First-principles data

Within r2SCAN+rVV10, the band of the symmetric C-H stretch of CH3 bonded to C (2 modes per cell) at the reacting site after the step O-HfCl3* + iPrOH → O-HfCl2(OiPr)* + HCl (earlier: HfCl4 binds at O-H and loses Cl as HCl) on α-cristobalite SiO2(101) with 4.9 single silanols per nm² (1.6 nm² cell) (remark: the product may have lower forms) is found to have an average length of the stretching bonds of 1.093 angstrom and a Cartesian interatomic force constant along the bond of 29.9 eV/Å².